Relaxed structures from a DFT study of these cases:
- H2 adsorbed on hydroxylated monoclinic ZrO2(-111), with 4.5 bridging OH per nm², carrying the product of O-H* + RuCpEt(CO)2 → O-RuEt(CO)2* + CpH
- the reaction RuEt(CO)2* + H2 → RuH(CO)2* + C2H6 on hydroxylated monoclinic ZrO2(-111), with 4.5 bridging OH per nm², carrying the product of O-H* + RuCpEt(CO)2 → O-RuEt(CO)2* + CpH

They can include metastable forms and reference structures, such as a clean host or a free molecule. Learned potentials proposed many of the starting structures, and made any amorphous part.

A slab (C4H16O80RuZr36), relaxed in r2SCAN+rVV10 with the first 45 atoms held:
137
Lattice="11.9703 0 0 -4.9808 11.1149 0 0 0 30" pbc="T T F"
H 0.136 2.003 6.001
H 6.455 5.707 6.001
H 0.808 9.414 6
H 7.439 2.71 6.131
H 1.79 6.416 6.131
H -3.862 10.115 6.135
O -0.314 2.757 6.399
O 6.005 6.461 6.4
O 0.357 10.167 6.4
O 7.946 3.331 6.665
O 2.297 7.037 6.664
O -3.355 10.739 6.665
O 10.665 0.424 7.316
O 5.014 4.129 7.315
O -0.636 7.834 7.316
O 4.15 0.677 7.63
O 8.146 0.699 7.563
Zr 9.684 2.355 7.648
O -1.501 4.382 7.631
O 2.496 4.404 7.561
Zr 4.033 6.059 7.648
O -3.154 8.109 7.562
O 4.819 8.087 7.63
Zr -1.617 9.764 7.648
Zr 3.741 2.632 8.046
Zr -1.91 6.337 8.046
Zr 4.411 10.042 8.046
Zr 6.226 0.108 8.101
Zr 0.575 3.813 8.1
Zr 6.894 7.518 8.101
O 1.75 2.014 8.175
O 8.07 5.719 8.178
O 2.42 9.424 8.178
Zr 0.501 0.4 8.405
Zr 6.821 4.106 8.405
Zr 1.17 7.811 8.405
O 5.89 2.14 8.743
O 0.24 5.845 8.743
O 6.559 9.55 8.743
O -0.659 2.231 9.026
O 5.661 5.936 9.027
O 0.01 9.641 9.027
O 8.57 3.07 9.241
O 2.919 6.775 9.241
O -2.731 10.48 9.241
O 3.788 2.989 10.001
O -1.843 6.72 9.991
O 4.456 10.427 9.974
O 6.672 0.204 10.308
O 1.041 3.885 10.338
O 7.346 7.583 10.301
O 0.249 0.327 10.54
O 6.563 4.022 10.546
O 0.912 7.718 10.542
Zr 5.553 2.031 10.848
Zr 6.226 9.44 10.837
Zr -0.088 5.735 10.861
O -1.396 4.176 11.027
O 4.919 7.874 11.045
O 4.245 0.459 11.063
Zr 0.4 9.739 11.138
Zr -0.279 2.333 11.181
Zr 6.042 6.037 11.169
Zr 8.62 3.573 11.259
Zr 2.973 7.249 11.253
Zr -2.688 10.941 11.29
O 9.731 1.756 11.397
O 4.077 5.416 11.396
O -1.539 9.133 11.44
Zr 8.425 0.184 11.564
Zr 2.775 3.847 11.613
Zr -2.873 7.571 11.573
O 1.783 1.831 11.944
O 8.112 5.597 11.891
O 2.457 9.286 11.857
O -4.004 9.39 12.031
O 7.297 2.011 12.113
O 1.655 5.689 12.126
O 5.217 10.401 12.386
O 4.553 2.893 12.468
O -1.086 6.605 12.466
O -0.235 2.794 13.213
O 6.069 6.413 13.189
O 0.46 10.229 13.172
O 8.974 3.68 13.397
O 3.342 7.361 13.387
O -2.361 10.98 13.528
O 8.087 0.047 13.663
O 2.431 3.728 13.721
O -3.13 7.489 13.681
Zr 7.82 5.499 14.042
Zr 2.236 9.175 14.004
Zr 1.498 1.739 14.082
O 0.922 7.608 14.23
Zr 7.795 2.109 14.322
Zr 2.101 5.786 14.322
Zr 5.215 10.669 14.344
Zr 4.584 3.257 14.412
O 6.593 3.89 14.372
Zr -1.053 6.999 14.417
O 6.3 8.824 14.379
Zr -3.692 9.402 14.4
O 0.242 0.152 14.467
Zr -0.538 10.998 14.711
O 5.848 1.491 14.819
O 9.814 1.54 14.751
Zr -1.356 3.565 14.796
O 0.166 5.239 14.84
O 4.171 5.203 14.8
Zr 4.956 7.247 14.774
O -2.319 5.492 15.111
O 3.318 1.7 15.153
O -1.444 9.05 15.152
O 3.961 9.198 15.161
O 6.764 6.45 15.734
O 1.163 9.99 15.696
O 0.37 2.619 15.77
O 8.71 3.158 16.039
O 2.987 6.848 16.011
H 7.276 7.183 16.138
O -3.784 8.945 16.306
H 0.874 3.145 16.397
H 2.557 7.602 16.431
H 1.655 10.49 16.354
H 8.267 3.904 16.459
H 0.359 7.646 16.648
Ru -2.105 9.54 17.163
H -2.087 7.04 17.38
C 0.044 7.399 17.666
H 0.246 6.334 17.832
C -0.593 10.379 17.848
C -1.41 7.715 17.921
H 0.697 7.969 18.33
O 0.283 10.966 18.328
C -2.908 10.01 18.753
H -1.647 7.652 18.982
O -3.401 10.307 19.747

A slab (C4H18O80RuZr36), relaxed in r2SCAN+rVV10 with the first 45 atoms held:
139
Lattice="11.9703 0 0 -4.9808 11.1149 0 0 0 30" pbc="T T F"
H 0.136 2.003 6.001
H 6.455 5.707 6.001
H 0.808 9.414 6
H 7.439 2.71 6.131
H 1.79 6.416 6.131
H -3.862 10.115 6.135
O -0.314 2.757 6.399
O 6.005 6.461 6.4
O 0.357 10.167 6.4
O 7.946 3.331 6.665
O 2.297 7.037 6.664
O -3.355 10.739 6.665
O 10.665 0.424 7.316
O 5.014 4.129 7.315
O -0.636 7.834 7.316
O 4.15 0.677 7.63
O 8.146 0.699 7.563
Zr 9.684 2.355 7.648
O -1.501 4.382 7.631
O 2.496 4.404 7.561
Zr 4.033 6.059 7.648
O -3.154 8.109 7.562
O 4.819 8.087 7.63
Zr -1.617 9.764 7.648
Zr 3.741 2.632 8.046
Zr -1.91 6.337 8.046
Zr 4.411 10.042 8.046
Zr 6.226 0.108 8.101
Zr 0.575 3.813 8.1
Zr 6.894 7.518 8.101
O 1.75 2.014 8.175
O 8.07 5.719 8.178
O 2.42 9.424 8.178
Zr 0.501 0.4 8.405
Zr 6.821 4.106 8.405
Zr 1.17 7.811 8.405
O 5.89 2.14 8.743
O 0.24 5.845 8.743
O 6.559 9.55 8.743
O -0.659 2.231 9.026
O 5.661 5.936 9.027
O 0.01 9.641 9.027
O 8.57 3.07 9.241
O 2.919 6.775 9.241
O -2.731 10.48 9.241
O 3.786 2.99 10
O -1.846 6.721 9.992
O 4.456 10.421 9.978
O 6.673 0.199 10.306
O 1.038 3.885 10.337
O 7.346 7.585 10.302
O 0.248 0.325 10.539
O 6.564 4.022 10.547
O 0.914 7.72 10.541
Zr 5.55 2.028 10.846
Zr 6.233 9.437 10.84
Zr -0.093 5.738 10.863
O -1.399 4.176 11.035
O 4.918 7.877 11.049
O 4.244 0.459 11.067
Zr 0.401 9.739 11.132
Zr -0.279 2.331 11.171
Zr 6.042 6.04 11.165
Zr 8.617 3.569 11.258
Zr 2.973 7.247 11.255
Zr -2.694 10.937 11.298
O 9.729 1.751 11.389
O 4.077 5.417 11.396
O -1.538 9.138 11.437
Zr 8.428 0.178 11.567
Zr 2.772 3.85 11.61
Zr -2.869 7.579 11.584
O 1.78 1.831 11.943
O 8.109 5.598 11.895
O 2.457 9.282 11.865
O -4.008 9.39 12.043
O 7.292 1.999 12.109
O 1.653 5.693 12.125
O 5.238 10.408 12.399
O 4.553 2.895 12.464
O -1.077 6.622 12.464
O -0.234 2.772 13.206
O 6.059 6.429 13.185
O 0.461 10.233 13.166
O 8.965 3.648 13.386
O 3.326 7.356 13.398
O -2.386 10.988 13.533
O 8.089 0.041 13.667
O 2.428 3.731 13.714
O -3.109 7.5 13.688
Zr 7.803 5.496 14.034
Zr 2.227 9.17 14.01
Zr 1.495 1.744 14.083
Zr 7.796 2.098 14.318
Zr 2.09 5.781 14.334
O 0.911 7.611 14.281
Zr 4.584 3.268 14.405
O 6.592 3.887 14.358
Zr -1.061 6.975 14.431
O 6.312 8.822 14.424
Zr 5.226 10.657 14.355
Zr -3.682 9.381 14.489
O 0.265 0.138 14.627
Zr -0.541 11.021 14.688
O 5.856 1.5 14.838
O 9.816 1.522 14.775
Zr -1.364 3.555 14.772
O 0.136 5.224 14.764
O 4.167 5.208 14.806
Zr 4.954 7.237 14.782
O 3.332 1.715 15.124
O -2.343 5.453 15.061
O -1.408 9.119 15.167
O 3.96 9.196 15.162
O 6.759 6.43 15.727
O 1.162 10.021 15.708
O 0.374 2.678 15.755
O 8.704 3.147 16.043
O 2.971 6.844 16.023
H 7.311 7.159 16.114
O -3.701 8.667 16.307
H 1.702 10.577 16.278
H 8.257 3.904 16.438
H 2.53 7.601 16.425
H 0.263 2.047 16.473
H -0.309 7.357 16.741
H -2.015 6.75 16.851
Ru -1.973 9.358 17.178
C 2.298 0.073 17.282
C -1.239 7.347 17.338
O 1.885 1.047 17.729
C -0.376 9.876 18.003
H -0.483 5.724 18.568
H -2.933 9.458 18.603
O 0.567 10.169 18.593
C -0.901 6.729 18.687
H -2.404 8.795 18.735
H -0.165 7.322 19.235
H -1.79 6.636 19.316

A slab (C4H18O80RuZr36), relaxed in r2SCAN+rVV10 with the first 45 atoms held:
139
Lattice="11.9703 0 0 -4.9808 11.1149 0 0 0 30" pbc="T T F"
H 0.136 2.003 6.001
H 6.455 5.707 6.001
H 0.808 9.414 6
H 7.439 2.71 6.131
H 1.79 6.416 6.131
H -3.862 10.115 6.135
O -0.314 2.757 6.399
O 6.005 6.461 6.4
O 0.357 10.167 6.4
O 7.946 3.331 6.665
O 2.297 7.037 6.664
O -3.355 10.739 6.665
O 10.665 0.424 7.316
O 5.014 4.129 7.315
O -0.636 7.834 7.316
O 4.15 0.677 7.63
O 8.146 0.699 7.563
Zr 9.684 2.355 7.648
O -1.501 4.382 7.631
O 2.496 4.404 7.561
Zr 4.033 6.059 7.648
O -3.154 8.109 7.562
O 4.819 8.087 7.63
Zr -1.617 9.764 7.648
Zr 3.741 2.632 8.046
Zr -1.91 6.337 8.046
Zr 4.411 10.042 8.046
Zr 6.226 0.108 8.101
Zr 0.575 3.813 8.1
Zr 6.894 7.518 8.101
O 1.75 2.014 8.175
O 8.07 5.719 8.178
O 2.42 9.424 8.178
Zr 0.501 0.4 8.405
Zr 6.821 4.106 8.405
Zr 1.17 7.811 8.405
O 5.89 2.14 8.743
O 0.24 5.845 8.743
O 6.559 9.55 8.743
O -0.659 2.231 9.026
O 5.661 5.936 9.027
O 0.01 9.641 9.027
O 8.57 3.07 9.241
O 2.919 6.775 9.241
O -2.731 10.48 9.241
O 3.787 2.991 10.002
O -1.843 6.721 9.99
O 4.456 10.424 9.977
O 6.673 0.203 10.308
O 1.04 3.886 10.336
O 7.346 7.586 10.302
O 0.249 0.326 10.539
O 6.562 4.02 10.546
O 0.913 7.718 10.543
Zr 5.552 2.031 10.849
Zr 6.227 9.439 10.838
Zr -0.089 5.735 10.862
O -1.398 4.177 11.029
O 4.918 7.876 11.049
O 4.244 0.461 11.058
Zr 0.4 9.738 11.132
Zr -0.279 2.334 11.176
Zr 6.042 6.037 11.168
Zr 8.618 3.571 11.259
Zr 2.973 7.246 11.256
Zr -2.691 10.945 11.291
O 9.73 1.754 11.394
O 4.078 5.416 11.396
O -1.54 9.138 11.441
Zr 8.426 0.182 11.568
Zr 2.774 3.847 11.614
Zr -2.871 7.572 11.574
O 1.779 1.837 11.94
O 8.108 5.595 11.892
O 2.458 9.283 11.861
O -4.008 9.392 12.046
O 7.296 2.007 12.114
O 1.655 5.687 12.127
O 5.234 10.411 12.393
O 4.552 2.892 12.472
O -1.086 6.61 12.462
O -0.231 2.789 13.206
O 6.063 6.42 13.187
O 0.467 10.245 13.159
O 8.973 3.668 13.397
O 3.331 7.356 13.393
O -2.387 10.999 13.514
O 8.091 0.044 13.667
O 2.429 3.723 13.726
O -3.131 7.486 13.674
Zr 7.811 5.5 14.043
Zr 2.231 9.17 14.007
Zr 1.497 1.749 14.085
O 0.915 7.607 14.248
Zr 7.798 2.105 14.328
Zr 2.091 5.779 14.335
Zr 4.585 3.258 14.417
O 6.592 3.888 14.373
Zr -1.062 6.989 14.418
O 6.306 8.827 14.401
Zr -3.683 9.397 14.412
Zr 5.218 10.66 14.351
O 0.259 0.142 14.589
Zr -0.541 11.008 14.687
O 5.856 1.492 14.824
O 9.82 1.527 14.77
Zr -1.358 3.572 14.783
O 0.144 5.22 14.782
O 4.168 5.205 14.801
Zr 4.952 7.24 14.777
O 3.328 1.692 15.14
O -2.337 5.489 15.101
O -1.451 9.09 15.09
O 3.958 9.196 15.161
O 6.756 6.448 15.729
O 1.146 9.992 15.697
O 0.353 2.638 15.779
O 8.72 3.155 16.043
O 2.971 6.846 16.016
H 7.284 7.194 16.105
O -3.72 8.745 16.284
H 1.639 10.521 16.331
H 0.129 1.916 16.376
H 2.537 7.6 16.433
H 8.286 3.904 16.469
H 0.051 7.727 16.678
H -1.444 6.765 17.053
Ru -2.009 9.228 17.152
C -0.769 7.568 17.392
C -0.623 10.244 17.839
H 8.26 5.871 17.978
O 0.164 10.957 18.304
H 8.633 5.501 18.506
H 0.379 6.286 18.683
C -0.203 7.213 18.747
C -2.692 9.223 18.871
H 0.46 7.995 19.121
H -0.992 7.057 19.484
O -3.11 9.215 19.941

A slab (C4H16O80RuZr36), relaxed in r2SCAN+rVV10 with the first 45 atoms held:
137
Lattice="11.9703 0 0 -4.9808 11.1149 0 0 0 30" pbc="T T F"
H 0.136 2.003 6.001
H 6.455 5.707 6.001
H 0.808 9.414 6
H 7.439 2.71 6.131
H 1.79 6.416 6.131
H -3.862 10.115 6.135
O -0.314 2.757 6.399
O 6.005 6.461 6.4
O 0.357 10.167 6.4
O 7.946 3.331 6.665
O 2.297 7.037 6.664
O -3.355 10.739 6.665
O 10.665 0.424 7.316
O 5.014 4.129 7.315
O -0.636 7.834 7.316
O 4.15 0.677 7.63
O 8.146 0.699 7.563
Zr 9.684 2.355 7.648
O -1.501 4.382 7.631
O 2.496 4.404 7.561
Zr 4.033 6.059 7.648
O -3.154 8.109 7.562
O 4.819 8.087 7.63
Zr -1.617 9.764 7.648
Zr 3.741 2.632 8.046
Zr -1.91 6.337 8.046
Zr 4.411 10.042 8.046
Zr 6.226 0.108 8.101
Zr 0.575 3.813 8.1
Zr 6.894 7.518 8.101
O 1.75 2.014 8.175
O 8.07 5.719 8.178
O 2.42 9.424 8.178
Zr 0.501 0.4 8.405
Zr 6.821 4.106 8.405
Zr 1.17 7.811 8.405
O 5.89 2.14 8.743
O 0.24 5.845 8.743
O 6.559 9.55 8.743
O -0.659 2.231 9.026
O 5.661 5.936 9.027
O 0.01 9.641 9.027
O 8.57 3.07 9.241
O 2.919 6.775 9.241
O -2.731 10.48 9.241
O 3.787 2.99 10
O -1.846 6.723 9.991
O 4.457 10.427 9.975
O 6.672 0.201 10.309
O 1.042 3.884 10.334
O 7.347 7.582 10.302
O 0.249 0.327 10.539
O 6.565 4.023 10.546
O 0.912 7.719 10.544
Zr 5.553 2.031 10.846
Zr 6.23 9.436 10.835
Zr -0.086 5.733 10.855
O -1.397 4.174 11.022
O 4.917 7.874 11.042
O 4.245 0.459 11.07
Zr 0.398 9.741 11.145
Zr -0.277 2.332 11.175
Zr 6.041 6.039 11.169
Zr 8.621 3.57 11.255
Zr 2.972 7.248 11.255
Zr -2.691 10.939 11.292
O 9.734 1.75 11.401
O 4.078 5.418 11.396
O -1.54 9.135 11.444
Zr 8.425 0.179 11.564
Zr 2.774 3.851 11.611
Zr -2.875 7.576 11.583
O 1.784 1.831 11.943
O 8.113 5.594 11.894
O 2.456 9.283 11.864
O -4.005 9.393 12.03
O 7.297 2.008 12.108
O 1.653 5.69 12.127
O 5.225 10.386 12.393
O 4.556 2.9 12.461
O -1.086 6.601 12.455
O -0.226 2.802 13.203
O 6.074 6.441 13.186
O 0.461 10.223 13.179
O 8.977 3.663 13.393
O 3.332 7.357 13.392
O -2.371 10.99 13.548
O 8.092 0.051 13.661
O 2.434 3.729 13.718
O -3.134 7.489 13.695
Zr 7.821 5.503 14.034
Zr 2.219 9.171 14.008
Zr 1.503 1.754 14.082
Zr 7.803 2.108 14.316
Zr 2.11 5.776 14.345
O 0.937 7.588 14.304
Zr 5.215 10.662 14.345
Zr 4.59 3.268 14.403
O 6.6 3.896 14.369
Zr -1.041 6.947 14.405
Zr -3.681 9.419 14.447
O 0.242 0.165 14.517
O 6.316 8.836 14.47
Zr -0.533 11.038 14.728
O 5.853 1.505 14.81
O 9.818 1.526 14.78
Zr -1.352 3.556 14.783
O 0.16 5.199 14.8
O 4.186 5.209 14.777
Zr 4.945 7.249 14.777
O -1.352 9.013 15.017
O 3.331 1.718 15.134
O -2.33 5.465 15.101
O 3.949 9.199 15.154
O 6.759 6.442 15.741
O 1.184 10.06 15.697
O 0.353 2.621 15.784
O 8.704 3.146 16.048
O 3.023 6.824 16.021
H 7.267 7.192 16.104
O -3.596 9.067 16.339
H 1.725 10.566 16.309
H 0.13 1.887 16.368
H 8.255 3.902 16.443
H 2.572 7.535 16.49
Ru -1.685 8.874 17.006
C -1.323 10.756 17.425
H 8.615 6.911 17.548
H -1.422 5.265 17.615
C 0.042 8.468 17.568
C -2.341 7.168 17.856
O 1.082 8.177 17.975
O 3.826 0.504 18.175
C -1.59 5.992 18.414
H -2.461 8.013 18.643
H -0.623 6.257 18.838
H -2.174 5.479 19.185

A slab (C4H16O80RuZr36), relaxed in r2SCAN+rVV10 with the first 45 atoms held:
137
Lattice="11.9703 0 0 -4.9808 11.1149 0 0 0 30" pbc="T T F"
H 0.136 2.003 6.001
H 6.455 5.707 6.001
H 0.808 9.414 6
H 7.439 2.71 6.131
H 1.79 6.416 6.131
H -3.862 10.115 6.135
O -0.314 2.757 6.399
O 6.005 6.461 6.4
O 0.357 10.167 6.4
O 7.946 3.331 6.665
O 2.297 7.037 6.664
O -3.355 10.739 6.665
O 10.665 0.424 7.316
O 5.014 4.129 7.315
O -0.636 7.834 7.316
O 4.15 0.677 7.63
O 8.146 0.699 7.563
Zr 9.684 2.355 7.648
O -1.501 4.382 7.631
O 2.496 4.404 7.561
Zr 4.033 6.059 7.648
O -3.154 8.109 7.562
O 4.819 8.087 7.63
Zr -1.617 9.764 7.648
Zr 3.741 2.632 8.046
Zr -1.91 6.337 8.046
Zr 4.411 10.042 8.046
Zr 6.226 0.108 8.101
Zr 0.575 3.813 8.1
Zr 6.894 7.518 8.101
O 1.75 2.014 8.175
O 8.07 5.719 8.178
O 2.42 9.424 8.178
Zr 0.501 0.4 8.405
Zr 6.821 4.106 8.405
Zr 1.17 7.811 8.405
O 5.89 2.14 8.743
O 0.24 5.845 8.743
O 6.559 9.55 8.743
O -0.659 2.231 9.026
O 5.661 5.936 9.027
O 0.01 9.641 9.027
O 8.57 3.07 9.241
O 2.919 6.775 9.241
O -2.731 10.48 9.241
O 3.787 2.991 10.002
O -1.843 6.721 9.99
O 4.456 10.424 9.977
O 6.673 0.202 10.308
O 1.04 3.886 10.336
O 7.346 7.586 10.302
O 0.249 0.326 10.539
O 6.562 4.021 10.546
O 0.913 7.718 10.543
Zr 5.552 2.031 10.849
Zr 6.228 9.438 10.838
Zr -0.089 5.735 10.862
O -1.398 4.177 11.028
O 4.918 7.876 11.049
O 4.244 0.461 11.058
Zr 0.4 9.738 11.132
Zr -0.279 2.334 11.176
Zr 6.042 6.037 11.169
Zr 8.618 3.571 11.259
Zr 2.973 7.246 11.256
Zr -2.69 10.945 11.291
O 9.73 1.754 11.395
O 4.078 5.416 11.396
O -1.54 9.137 11.441
Zr 8.427 0.182 11.568
Zr 2.774 3.847 11.614
Zr -2.872 7.573 11.575
O 1.779 1.837 11.94
O 8.109 5.595 11.892
O 2.459 9.282 11.861
O -4.007 9.391 12.044
O 7.296 2.007 12.113
O 1.655 5.687 12.127
O 5.234 10.41 12.393
O 4.552 2.892 12.471
O -1.086 6.61 12.463
O -0.231 2.789 13.206
O 6.064 6.421 13.188
O 0.467 10.244 13.159
O 8.974 3.669 13.396
O 3.331 7.356 13.393
O -2.386 10.998 13.514
O 8.091 0.043 13.666
O 2.429 3.724 13.725
O -3.13 7.487 13.676
Zr 7.811 5.5 14.044
Zr 2.231 9.17 14.007
Zr 1.497 1.749 14.084
Zr 7.797 2.104 14.326
Zr 2.092 5.779 14.335
O 0.915 7.606 14.251
Zr 4.585 3.258 14.416
O 6.592 3.888 14.369
Zr -1.062 6.988 14.419
O 6.307 8.827 14.403
Zr -3.682 9.397 14.415
Zr 5.219 10.66 14.351
O 0.259 0.144 14.585
Zr -0.542 11.008 14.686
O 5.856 1.492 14.823
O 9.819 1.528 14.773
Zr -1.359 3.571 14.783
O 0.144 5.219 14.781
O 4.168 5.205 14.801
Zr 4.953 7.24 14.778
O 3.328 1.692 15.138
O -2.337 5.489 15.105
O -1.449 9.089 15.091
O 3.958 9.196 15.16
O 6.754 6.441 15.73
O 1.147 9.993 15.696
O 0.352 2.636 15.778
O 8.713 3.155 16.042
O 2.972 6.846 16.017
H 7.284 7.173 16.125
O -3.718 8.767 16.292
H 1.64 10.523 16.33
H 0.127 1.912 16.373
H 2.538 7.6 16.432
H 8.27 3.904 16.457
H 0.034 7.713 16.691
H -1.462 6.774 17.106
Ru -2.006 9.247 17.154
C -0.778 7.579 17.419
C -0.611 10.253 17.839
O 0.182 10.958 18.308
H 0.38 6.327 18.731
C -0.195 7.258 18.775
C -2.692 9.267 18.872
H 0.479 8.046 19.117
H -0.973 7.129 19.528
O -3.11 9.271 19.941

A slab (C2H12O80RuZr36), relaxed in r2SCAN+rVV10 with the first 45 atoms held:
131
Lattice="11.9703 0 0 -4.9808 11.1149 0 0 0 30" pbc="T T F"
H 0.136 2.003 6.001
H 6.455 5.707 6.001
H 0.808 9.414 6
H 7.439 2.71 6.131
H 1.79 6.416 6.131
H -3.862 10.115 6.135
O -0.314 2.757 6.399
O 6.005 6.461 6.4
O 0.357 10.167 6.4
O 7.946 3.331 6.665
O 2.297 7.037 6.664
O -3.355 10.739 6.665
O 10.665 0.424 7.316
O 5.014 4.129 7.315
O -0.636 7.834 7.316
O 4.15 0.677 7.63
O 8.146 0.699 7.563
Zr 9.684 2.355 7.648
O -1.501 4.382 7.631
O 2.496 4.404 7.561
Zr 4.033 6.059 7.648
O -3.154 8.109 7.562
O 4.819 8.087 7.63
Zr -1.617 9.764 7.648
Zr 3.741 2.632 8.046
Zr -1.91 6.337 8.046
Zr 4.411 10.042 8.046
Zr 6.226 0.108 8.101
Zr 0.575 3.813 8.1
Zr 6.894 7.518 8.101
O 1.75 2.014 8.175
O 8.07 5.719 8.178
O 2.42 9.424 8.178
Zr 0.501 0.4 8.405
Zr 6.821 4.106 8.405
Zr 1.17 7.811 8.405
O 5.89 2.14 8.743
O 0.24 5.845 8.743
O 6.559 9.55 8.743
O -0.659 2.231 9.026
O 5.661 5.936 9.027
O 0.01 9.641 9.027
O 8.57 3.07 9.241
O 2.919 6.775 9.241
O -2.731 10.48 9.241
O 3.787 2.986 10.002
O -1.845 6.718 9.987
O 4.454 10.424 9.977
O 6.672 0.203 10.31
O 1.041 3.882 10.336
O 7.343 7.585 10.299
O 0.249 0.327 10.539
O 6.563 4.02 10.545
O 0.913 7.719 10.542
Zr 5.553 2.031 10.848
Zr 6.225 9.44 10.838
Zr -0.085 5.732 10.855
O -1.396 4.176 11.029
O 4.245 0.459 11.069
O 4.918 7.876 11.052
Zr 0.399 9.739 11.14
Zr -0.279 2.332 11.181
Zr 6.04 6.036 11.169
Zr 8.62 3.573 11.258
Zr 2.971 7.248 11.256
Zr -2.69 10.941 11.293
O 9.731 1.755 11.397
O 4.076 5.416 11.394
O -1.542 9.135 11.436
Zr 8.426 0.182 11.569
Zr 2.775 3.847 11.613
Zr -2.876 7.573 11.565
O 1.78 1.829 11.949
O 8.108 5.595 11.89
O 2.456 9.284 11.863
O -4.009 9.392 12.039
O 7.298 2.009 12.115
O 1.653 5.69 12.124
O -1.087 6.612 12.446
O 5.229 10.411 12.392
O 4.557 2.897 12.466
O -0.231 2.789 13.215
O 6.064 6.413 13.189
O 0.455 10.219 13.177
O 8.977 3.677 13.399
O 3.33 7.354 13.393
O -2.372 10.974 13.535
O 8.086 0.044 13.666
O 2.433 3.729 13.715
O -3.13 7.486 13.666
Zr 7.815 5.5 14.044
Zr 2.228 9.169 14.01
Zr 1.497 1.744 14.092
Zr 7.799 2.106 14.323
Zr 2.092 5.779 14.335
O 0.916 7.604 14.267
Zr 5.216 10.663 14.35
Zr 4.584 3.263 14.41
O 6.595 3.886 14.371
Zr -1.06 6.982 14.391
O 6.3 8.821 14.388
Zr -3.696 9.389 14.41
O 0.254 0.138 14.561
Zr -0.537 11.012 14.717
O 5.853 1.489 14.827
O 9.813 1.531 14.763
Zr -1.357 3.568 14.792
O 0.137 5.233 14.771
O 4.17 5.205 14.802
Zr 4.951 7.239 14.779
O 3.329 1.706 15.136
O -2.331 5.499 15.114
O -1.43 9.039 15.158
O 3.96 9.197 15.162
O 0.388 2.672 15.75
O 6.753 6.437 15.731
O 1.164 9.999 15.706
O 8.72 3.158 16.043
O 2.976 6.845 16.015
H 7.286 7.152 16.146
O -3.736 8.78 16.29
H 1.683 10.51 16.335
H 2.533 7.594 16.429
H 8.283 3.911 16.459
H 0.373 2.143 16.554
Ru -2.127 9.62 17.067
C 2.08 0.02 17.647
C -0.531 10.144 17.909
O 1.536 0.981 17.984
H -2.638 9.329 18.535
O 0.395 10.451 18.52

A slab (C2H12O80RuZr36), relaxed in r2SCAN+rVV10 with the first 45 atoms held:
131
Lattice="11.9703 0 0 -4.9808 11.1149 0 0 0 30" pbc="T T F"
H 0.136 2.003 6.001
H 6.455 5.707 6.001
H 0.808 9.414 6
H 7.439 2.71 6.131
H 1.79 6.416 6.131
H -3.862 10.115 6.135
O -0.314 2.757 6.399
O 6.005 6.461 6.4
O 0.357 10.167 6.4
O 7.946 3.331 6.665
O 2.297 7.037 6.664
O -3.355 10.739 6.665
O 10.665 0.424 7.316
O 5.014 4.129 7.315
O -0.636 7.834 7.316
O 4.15 0.677 7.63
O 8.146 0.699 7.563
Zr 9.684 2.355 7.648
O -1.501 4.382 7.631
O 2.496 4.404 7.561
Zr 4.033 6.059 7.648
O -3.154 8.109 7.562
O 4.819 8.087 7.63
Zr -1.617 9.764 7.648
Zr 3.741 2.632 8.046
Zr -1.91 6.337 8.046
Zr 4.411 10.042 8.046
Zr 6.226 0.108 8.101
Zr 0.575 3.813 8.1
Zr 6.894 7.518 8.101
O 1.75 2.014 8.175
O 8.07 5.719 8.178
O 2.42 9.424 8.178
Zr 0.501 0.4 8.405
Zr 6.821 4.106 8.405
Zr 1.17 7.811 8.405
O 5.89 2.14 8.743
O 0.24 5.845 8.743
O 6.559 9.55 8.743
O -0.659 2.231 9.026
O 5.661 5.936 9.027
O 0.01 9.641 9.027
O 8.57 3.07 9.241
O 2.919 6.775 9.241
O -2.731 10.48 9.241
O 3.792 3.003 9.996
O -1.849 6.733 9.993
O 4.461 10.429 9.976
O 6.678 0.197 10.304
O 1.039 3.893 10.331
O 7.35 7.585 10.306
O 0.246 0.326 10.541
O 6.566 4.025 10.549
O 0.912 7.719 10.54
Zr 5.554 2.03 10.846
Zr 6.235 9.435 10.836
Zr -0.096 5.739 10.861
O 4.243 0.461 11.041
O -1.403 4.175 11.012
O 4.917 7.871 11.029
Zr 0.4 9.738 11.125
Zr -0.278 2.337 11.174
Zr 6.043 6.044 11.172
Zr 8.62 3.566 11.257
Zr 2.974 7.249 11.257
Zr -2.692 10.948 11.286
O 9.74 1.74 11.412
O 4.086 5.42 11.411
O -1.536 9.141 11.451
Zr 8.426 0.169 11.567
Zr 2.773 3.856 11.603
Zr -2.872 7.582 11.598
O 1.783 1.848 11.924
O 8.112 5.598 11.898
O 2.455 9.278 11.866
O -4.003 9.395 12.038
O 7.299 1.999 12.102
O 1.653 5.696 12.124
O 5.208 10.337 12.406
O 4.546 2.88 12.461
O -1.1 6.606 12.465
O 0.495 10.28 13.143
O -0.215 2.843 13.195
O 6.087 6.485 13.195
O 8.987 3.658 13.386
O 3.341 7.364 13.397
O -2.353 11.018 13.5
O 8.097 0.05 13.671
O 2.443 3.739 13.714
O -3.144 7.51 13.727
Zr 7.83 5.496 14.029
Zr 2.23 9.173 14.016
Zr 1.518 1.773 14.065
Zr 7.806 2.104 14.313
O 6.597 3.89 14.306
Zr 2.104 5.784 14.344
O 0.928 7.609 14.268
O 0.241 0.183 14.366
Zr 4.594 3.272 14.4
Zr -1.047 6.978 14.427
Zr 5.228 10.663 14.351
Zr -3.638 9.476 14.451
O 6.36 8.85 14.615
Zr -0.52 11.031 14.656
O 5.868 1.507 14.827
O 9.831 1.524 14.783
Zr -1.344 3.557 14.779
O 0.164 5.223 14.813
O 4.189 5.214 14.781
Zr 4.954 7.254 14.787
O -1.386 9.06 15.015
O 3.346 1.706 15.13
O -2.33 5.453 15.083
O 3.95 9.195 15.152
O 1.114 10.031 15.721
O 0.375 2.612 15.761
O 6.733 6.338 15.757
O 8.686 3.146 16.033
O 3.002 6.83 16.017
H 7.25 6.948 16.298
H 1.657 10.573 16.301
H 0.201 1.919 16.407
H 8.239 3.896 16.442
O -3.468 9.646 16.393
H 2.538 7.523 16.502
H -2.009 7.055 16.761
Ru -1.91 8.598 17.004
C -0.208 8.15 17.6
O 0.852 7.925 17.997
C -2.582 8.204 18.689
O -2.997 7.916 19.719
